Simulation summary

DFT-r2SCAN run on a-InGaZnO4, O atom (bonded to 1 In and 2 Ga; 2.63 Å from the defect) at interstitial H (charge -1; as H on metal; nearest metals Zn at 1.6 Å, Zn at 1.8 Å, Ga at 2.6 Å, Zn at 2.7 Å and In at 3.2 Å) (remark: not checked against measurements; a learned potential made the glass; usually not the lowest form at this charge; without the cell's charged background, about 0.2 eV higher per unit of positive charge; with the core hole its sign may differ) finished: initial-state O 1s binding-energy shift (relative to its element's mean in the defect-free film) = 0.32 eV, initial-state O 1s binding-energy shift (relative to the same atom without the defect) = -0.15 eV